Computed values

We ran MACE-MPA-0 (machine-learned potential) on the (110) surface of CoNiCuAl [F-43m] (7.9 Å film) and found that its surface energy σ is 1.9 J/m^2. When Cs₂AuCuSeS [No. 1] is calculated with DFT (LDA), the calculated energy gap is 1.5 eV. When Si₃Ge₂C₃ [No. 5] is calculated with DFT (r2SCAN), the average volume per atom is 13 A^3/atom. When the (1 0 0) surface of Zn₂CdTe₃ [No. 36] (6.6 Å thick) is calculated with hybrid DFT (HSE06), the ⟨dNN⟩ is 2.630 Å, the film thickness t from the outermost nuclear positions is 4.930 Å and the minimum nearest-neighbour distance is 2.578 Å.